Crystal & Symmetry & System & Method & Remark & Result \\
\hline
fluorinated anatase TiO2(001), with 4.7 terminal F per nm² & - & recoil ejection of TiF from the surface, kick along the outward normal to the group TiF as a whole, which has 4 Ti-O bonds to the surface and whose Ti lies 1.45 Å below the highest atom, 1.28 nm² cell at 0 K & r²SCAN molecular dynamics & not checked against measurements & outward kinetic energy left to the TiFO once it has escaped (estimated after a recoil of 15.42 eV) 1.00 eV; outward kinetic energy left to the TiFO once it has escaped (estimated after a recoil of 23.6 eV) 8.58 eV \\
VN & #187 & vacancy-mediated bismuth diffusion, occupying the N lattice site, associated with a missing N atom & r2SCAN meta-GGA & not checked against measurements; a structure wasn't relaxed in its final electronic state & solute-vacancy binding energy (positive if they attract) 1.02 eV \\
O vacancy with 2 added H near the a-SiO2/a-InGaZnO4 interface (model 2) & - & depth in a-SiO2 = 5.7 Å, relative to interface 2 & HISS & one site in one model; includes a wider rearrangement of the stack; not checked against measurements & binding energy (positive if bound) relative to 2 free H atoms (charge +2 before and after) 2.73 eV; binding energy (positive if bound) relative to 2 free H atoms (Fermi level at the CBM of amorphous InGaZnO4) 6.00 eV \\
clean a-InGaZnO4 & - & band of the symmetric C-H stretch of CH3 bonded to Al (the lower in wavenumber of 2 such; one mode per cell) at the reacting site before the step AlMe2* → AlMe* + Me* (earlier: AlMe3 monomer dissociates at its bond to Me), 1.2 nm² per periodic cell & DFT (PBEsol) & not checked against measurements; one small patch, and a learned potential made the glass & infrared intensity (per cell, field normal to the surface) 4.2 km/mol \\